1. MgIrZn2 in I4/mmm: PBEsol D(E) averaged from about 0.2 eV below to about 0.2 eV above EF 0.351 states/eV per atom, average Fermi velocity 7.117 10⁵ m/s, G_VRH 55.35 GPa, VRH Young's modulus 146.4 GPa, elastic modulus C11 167.9 GPa, elastic modulus C12 116.7 GPa
2. orthorhombic TaMoSe4 in #51, nanosheet, 2 monolayers: HISS D(E) averaged from about 0.2 eV below to about 0.2 eV above EF 0.361 states/eV per atom